vdW-DF-cx run on ScInGa2Al4O12 (Pm) (remark: doubtful: it includes the strain energy of another functional's geometry) finished: energy of mixing from ScGaAl2O6 and InGaAl2O6 in the Pm structure = -4.063 meV/atom